Calculations on a surface O atom (bonded to 2 Hf, and to Hf of the adsorbate; 0.1 Å above the adsorbate-free surface's top heavy atom) beside intact adsorbed HfI4 on clean m-HfO2(-111) (coverage = 0.76/nm2) with r2SCAN+rVV10 yield a shortest bond length O-Hf of 2.18 Å, a longest bond length O-Hf of 2.19 Å and a bond length O-Hf (to the adsorbate) of 1.98 Å.